Formula & Symmetry & System & Theory & Remark & Calculated energy band gap [eV] & measured \\
\hline
cubic Na$_3$SbSe$_4$ & - & at a pressure of 1.5 GPa & DFT (LDA) & - & 0.7 & - \\
Al$_4$As$_3$GaP$_2$ & R3m, #160 & +5.4% [11-20]/[0001] shear strain & hybrid DFT (HSE06) & - & 1.7 & - \\
Cs$_4$IrS$_4$ & C2/m, #12 & - & TASK & not the ground state & 0.5 & - \\
AsNbPTa & Cm, #8 & - & hybrid DFT (HSE06) & - & 0.0 & - \\
BGaNa$_2$O$_4$ & I-4, #82 & - & DFT (PBEsol) & - & 3.8 & - \\
NbCu & P4/nmm & - & DFT (r2SCAN) & - & 0.0 & - \\
Pt$_2$Se$_6$Zr & C2/m, #12 & (001) plane strained biaxially by +2.4%, remaining dimensions unchanged & vdW-DF-C09 & - & 0.5 & - \\
Cu$_6$NiPt$_3$Sc$_6$ & P-6, #174 & at a pressure of 6 GPa & hybrid DFT (HSE06) & - & 0.0 & - \\
Na$_2$SSe & P6$_3$mc, #186 & (10-10) plane strained biaxially by +1.6%, remaining dimensions unchanged & hybrid DFT (HSE06) & - & 1.8 & - \\
Mg2CdO3 & P2/m & - & B1WC & - & 2.9 & - \\
B$_2$Co$_3$V & P6/mmm, #191 & - & hybrid DFT (HSE06) & - & 0.0 & - \\
HfV8Mo2W & P3m1 & - & SCAN & - & 0.0 & - \\
NbPtSnTe$_6$ & R3, #146 & - & hybrid DFT (HSE06) & - & 0.0 & - \\
AlCo$_4$Ta$_3$ & P4/mmm, #123 & - & MS0 & - & 0.0 & - \\
Al$_5$Ir$_4$ & P-1, #2 & with the lattice vectors of Ag$_4$Al$_5$ & hybrid DFT (HSE06) & - & 0.0 & - \\
C$_3$GeSi & Imm2, #44 & at a pressure of 7.5 GPa & DFT (r2SCAN) & - & 0.0 & - \\
Ag6SeO6 & R-3 & +2% biaxial strain in the (11-20) plane, other dimensions held & hybrid DFT (HSE06) & - & 0.9 & - \\
tetragonal ordered PbS0.25Se0.25Te0.5 & I4/mmm, no. 139 & - & DFT (PBEsol) & doubtful: the gap is so narrow that the bands may be crossed or inverted & 0.1 & - \\
CdSrPBr & R3m & - & hybrid DFT (HSE06) & - & 2.0 & - \\
AgPt$_3$Rh$_4$ & P2/m, #10 & - & PBEsol+DMFT & - & 0.0 & - \\
KLiO$_4$Zn$_3$ & Cm, #8 & - & hybrid DFT (HSE06) & - & 3.3 & - \\
B1 AlP & - & - & DFT (LDA) & - & 0.0 & AlP (zincblende, F-43m): band gap 2.45 eV (298 K, indirect) \\
Ge$_7$Si & P-4m2, #115 & uniaxial strain ∥ [100]: -1% & HSE03 & - & 0.6 & - \\
HfS$_8$SnV$_2$ & P2/m, #10 & spin polarisation off & HSE06+D3(BJ) & - & 0.0 & - \\